First-principles data

LDA predicts that NbHfC2 (P-3m1, #164) has a density of electronic states g(E) within roughly 0.2 eV on either side of the Fermi level of 0.334 states/eV per atom and a mean magnitude of the group velocity on the Fermi surface of 5.259 10⁵ m/s.

r2SCAN predicts that α-Sn (Fd-3m) (+3% biaxial strain in the (001) plane) has a density of electronic states g(E) within roughly 0.2 eV on either side of the Fermi level of 0.050 states/eV per atom, an elastic strain energy of 12.80 meV atom⁻¹ and a direction-averaged in-plane stress σip (positive for tension) of 1.822 GPa.

r2SCAN gives Zn3Ni (P4/mmm, #123) a density of electronic states g(E) within roughly 0.2 eV on either side of the Fermi level of 0.353 states/eV per atom, a mean magnitude of the group velocity on the Fermi surface of 6.772 10⁵ m/s, an intraband plasma frequency ωp (isotropic average) of 7.356 eV, a basal-plane Drude plasma energy ħω_p of 7.204 eV, a Drude plasma energy ħω_p along the c axis of 7.652 eV and a mean ρ0 × λ over crystal directions of 8.410 10⁻¹⁶ Ω m².

r2SCAN predicts that TiHf3N4 (P4/mmm, #123) has a density of electronic states g(E) within roughly 0.2 eV on either side of the Fermi level of 0.339 states/eV per atom.

r2SCAN gives CoCuIn2 (Fm-3m) a density of electronic states g(E) within roughly 0.2 eV on either side of the Fermi level of 0.560 states/eV per atom, a mean magnitude of the group velocity on the Fermi surface of 5.711 10⁵ m/s, an intraband plasma frequency ωp (isotropic average) of 5.826 eV and a mean ρ0 × λ over crystal directions of 8.866 10⁻¹⁶ Ω m².

PBEsol predicts that hcp Re (P63/mmc) (+3% biaxial strain in the (10-10) plane, other dimensions held) has a density of electronic states g(E) within roughly 0.2 eV on either side of the Fermi level of 0.837 states/eV per atom, an intraband plasma frequency ωp (isotropic average) of 7.295 eV, a mean ρ0 × λ over crystal directions of 6.206 10⁻¹⁶ Ω m², an elastic strain energy of 68.44 meV atom⁻¹ and a direction-averaged in-plane stress σip (positive for tension) of 23.43 GPa.

PBE+SOC gives antifluorite Mg2Sn (Fm-3m) (at 2 GPa) (remark: doubtful) a density of electronic states g(E) within roughly 0.2 eV on either side of the Fermi level of 0.082 states/eV per atom.

PBEsol gives NbZr2TiN4 (P4/mmm) a density of electronic states g(E) within roughly 0.2 eV on either side of the Fermi level of 0.400 states/eV per atom, an isotropic shear modulus μ (Hill approximation) of 167.1 GPa, an E_VRH of 420.3 GPa, an elastic stiffness coefficient c11 of 601.8 GPa, an elastic stiffness coefficient c12 of 135.0 GPa and an elastic stiffness coefficient c13 of 132.2 GPa.